| Crystal | Symmetry | Case | Functional | Remark | Result |
|---|---|---|---|---|---|
| V2AlC | P63/mmc | Mn on V's site | PBEsol on r2SCAN geometries | not checked against measurements | solution energy of Mn relative to bulk Mn and bulk V 0.97 eV |
| VN | P-6m2 | Mo on V's site | PBEsol on r2SCAN geometries | not checked against measurements | solution energy of Mo relative to bulk Mo and bulk V 1.19 eV |
| Ni₃Si | Pm3̄m | Hf incorporated on the Si sublattice | RPBE on r2SCAN geometries | not checked against measurements | solution energy of Hf relative to bulk Hf and bulk Si 0.40 eV |
| MoC | P-6m2 | Bi on C's site, rich limits set by the pure elements or spontaneous vacancies, ignoring other compounds | RPBE on r2SCAN geometries | not checked against measurements | Bi impurity formation energy in the Mo-rich limit, referenced to bulk Bi 9.45 eV; Bi impurity formation energy in the C-rich limit, referenced to bulk Bi 9.82 eV |
| sp²-bonded a-BN with one extra Ni atom | - | charge state +2, E_F at midgap, averaged over the lowest-energy site of each cell | PBEsol on r2SCAN geometries | not checked against measurements; the glass is a bond-switching model; the glass settled further in some cells | dissolution energy relative to bulk Ni 2.63 eV; formation energy with μ_Ni set to the energy of an isolated Ni atom -2.82 eV |
| an extra Mg atom in amorphous SiOCN with 11% H | - | charge +1, Fermi level at mid-gap, mean over cells' lowest sites | HSE06 on r2SCAN geometries | not checked against measurements; the glass is a bond-switching model; charge or spin leaves the guest in some cells; the glass settled further in some cells | formation energy with μ_Mg set to the energy of an isolated Mg atom -1.22 eV |
| an extra Ir atom in amorphous Sc2O3 | - | charge +2, Fermi level at mid-gap, mean over cells' lowest sites | HSE06 on r2SCAN geometries | not checked against measurements; a learned potential made the glass | formation energy with μ_Ir set to the energy of an isolated Ir atom -3.71 eV |
| Sb atom dissolved interstitially in amorphous Si₃N₄ | - | charge state +1, E_F at midgap, averaged over the lowest-energy site of each cell | PBEsol on r2SCAN geometries | not checked against measurements; a learned potential made the glass; the guest binds to a flaw of the glass in some cells | formation energy with μ_Sb set to the energy of an isolated Sb atom -0.47 eV |
| Co atom dissolved interstitially in amorphous ZnSnO₃ | - | charge state +2, E_F at midgap, averaged over the lowest-energy site of each cell | PBEsol on r2SCAN geometries | not checked against measurements; a learned potential made the glass; charge or spin leaves the guest in some cells; this method may prefer other sites | dissolution energy relative to bulk Co -1.30 eV; formation energy with μ_Co set to the energy of an isolated Co atom -7.12 eV |
| Ti5Si3 | P63/mcm | Bi on Ti's site, the lowest of the inequivalent sites, rich limits set by the pure elements or spontaneous vacancies, ignoring other compounds | PBEsol on r2SCAN geometries | not checked against measurements | Bi impurity formation energy in the Ti-rich limit, referenced to bulk Bi 3.23 eV; Bi impurity formation energy in the Si-rich limit, referenced to bulk Bi 1.89 eV |
| W atom dissolved interstitially in amorphous Si₂N₂O | - | in the 0 charge state, mean over the most stable site of each cell | DFT-r2SCAN | not checked against measurements; a learned potential made the glass; the guest binds to a flaw of the glass in some cells | dissolution energy relative to bulk W 3.58 eV; formation energy with μ_W set to the energy of an isolated W atom -4.35 eV |
| an extra W atom in amorphous SiO2 | - | charge +1, Fermi level at mid-gap, mean over cells' lowest sites | DFT-r2SCAN | not checked against measurements; a learned potential made the glass | dissolution energy relative to bulk W 5.59 eV; formation energy with μ_W set to the energy of an isolated W atom -2.34 eV |
| an extra Hf atom in amorphous TiB2 | - | relaxed from the largest voids, mean over sites | RPBE on r2SCAN geometries | not checked against measurements; a learned potential made the glass; the glass settled further at some sites | dissolution energy relative to bulk Hf -1.00 eV |
| ZrN | Fm3̄m | Os incorporated on the Zr sublattice, chemical potentials bounded by the elemental phases or spontaneous vacancy formation, competing compounds not considered | RPBE on r2SCAN geometries | not checked against measurements | Os impurity formation energy in the Zr-rich limit, referenced to bulk Os 5.40 eV; Os impurity formation energy in the N-rich limit, referenced to bulk Os 3.43 eV |
| Ti | P63/mmc | interstitial He, most stable site, He taken from He gas | PBEsol on rescaled r2SCAN geometries | not checked against measurements | dissolution energy neglecting zero-point vibrations 2.71 eV; ZPE-corrected solution energy (ZPE from r2SCAN) 2.82 eV |
| Pd₂Si | P6̄2m | Y incorporated on the Si sublattice, most stable of the symmetry-inequivalent sites, chemical-potential limits from the pure elements or the onset of spontaneous vacancies, other compounds neglected | PBEsol on r2SCAN geometries | not checked against measurements | Y impurity formation energy in the Pd-rich limit, referenced to bulk Y -1.68 eV; Y impurity formation energy in the Si-rich limit, referenced to bulk Y 0.61 eV |
| Ta₄N₅ | I4/m | Li incorporated on the Ta sublattice | optB86b-vdW on r2SCAN geometries | not checked against measurements | solution energy of Li relative to bulk Li and bulk Ta 0.45 eV |
| extra Rh atom in phosphosilicate glass with one P to eight Si | - | charge state +2, E_F at midgap, averaged over the lowest-energy site of each cell | r2SCAN+rVV10 on r2SCAN geometries | not checked against measurements; the glass is a bond-switching model | dissolution energy relative to bulk Rh 5.27 eV; formation energy with μ_Rh set to the energy of an isolated Rh atom -0.52 eV |
| WC | P-6m2 | interstitial V | DFT-r2SCAN | not checked against measurements | dissolution energy of V, referenced to bulk V 8.46 eV |
| an extra Pt atom in amorphous Ta4N | - | relaxed from the largest voids, mean over sites | RPBE on r2SCAN geometries | not checked against measurements; a learned potential made the glass | dissolution energy relative to bulk Pt -1.60 eV |
| an extra Ag atom in amorphous Al3O3N | - | charge +1, Fermi level at mid-gap, mean over cells' lowest sites | DFT-r2SCAN | not checked against measurements; a learned potential made the glass | dissolution energy relative to bulk Ag 1.74 eV; formation energy with μ_Ag set to the energy of an isolated Ag atom -1.13 eV |
| Ta₂N | P3̄1m | Os incorporated on the N sublattice, most stable of the symmetry-inequivalent sites, chemical-potential limits from the pure elements or the onset of spontaneous vacancies, other compounds neglected | optB86b-vdW on r2SCAN geometries | not checked against measurements | Os impurity formation energy in the Ta-rich limit, referenced to bulk Os 4.98 eV; Os impurity formation energy in the N-rich limit, referenced to bulk Os 8.08 eV |
| RuSi | Pm-3m | K on Si's site, rich limits set by the pure elements or spontaneous vacancies, ignoring other compounds | optB86b-vdW on r2SCAN geometries | not checked against measurements; may not be converged with the cell's size | K impurity formation energy in the Ru-rich limit, referenced to bulk K 3.79 eV; K impurity formation energy in the Si-rich limit, referenced to bulk K 4.39 eV |
| Mo₂C | Pbcn | Zn incorporated on the Mo sublattice, chemical potentials bounded by the elemental phases or spontaneous vacancy formation, competing compounds not considered | RPBE on r2SCAN geometries | not checked against measurements | Zn impurity formation energy in the Mo-rich limit, referenced to bulk Zn 1.65 eV; Zn impurity formation energy in the C-rich limit, referenced to bulk Zn 1.37 eV |